We ran PET-OMAD-S (machine-learned potential) on Al12W3Ta (No. 71) and found that its cell volume per atom is 15.0 A^3/atom. When silver on the palladium site (AgPd) (14-fold site) in Pd3B (No. 62) (with 8.33% silver) is calculated with MS1, the DOS near EF (about ±0.4 eV) is 0.381 states/eV per atom. We ran OFR2 on Pt3CaP (No. 107) (remark: doubtful: it includes the strain energy of another functional's geometry) and found that its formation energy is -0.86 eV per atom. When ordered In0.5Al0.5P0.5Sb0.5 (No. 8) is calculated with PET-OMAD-S (machine-learned potential), the polycrystalline transverse sound velocity is 2.315 km s⁻¹ and the θD from elastic constants is 257.6 K. When the (11-20) ZnCd2Se3 surface (No. 156) (6.3 Å thin film) is calculated with PBEsol+D3, the electron affinity (EA) is 4.14 eV. We ran LDA on neutral antisite scandium on the iridium sublattice (ScIr) in In3Ir2Sc3 (No. 189) (24-atom simulation cell) and found that its DOS near EF (about ±0.4 eV) is 0.616 states/eV per atom. When a (100) surface slab of Nb2HfSi2 (slab thickness of about 10 Å, indexed in the ordered cell, Nb atoms nearest the surface replaced with Ti) is calculated with GGA-PBEsol, the E_vac − EF is 4.08 eV. When the (1 0 0) AuCuCs2Cl6 surface (No. 139) (10.7 Å thin film) is calculated with r²SCAN, the surface formation energy is 0.15 J/m^2. When a neutral missing zinc atom (VZn) in Zn2RhLa6 (No. 189) (27-atom simulation cell) is calculated with r²SCAN, the average displacement of first-nearest-neighbor atoms away from the defect site is 0.040 Å and the maximum displacement of a host atom from its unrelaxed position is 0.327 Å. We ran TPSS on tellurium on the antimony site (TeSb) in Al3PAsSb (No. 156) (+2.4% biaxial strain in the (0001) plane (indexed on the ordered cell), 1 in 4) and found that its computed widest gap in the density of states around EF is 0.953 eV and its computed energy gap between occupied and unoccupied states is 0.000 eV. When NbAu5 (P2/m) is calculated with r²SCAN, the θD from elastic constants is 169.9 K. We ran r²SCAN on AlInSb2 (Amm2) (remark: doubtful: it includes the strain energy of another functional's geometry) and found that its enthalpy of mixing ΔH_mix from the Cmcm end members InSb and AlSb is 33.90 meV/atom.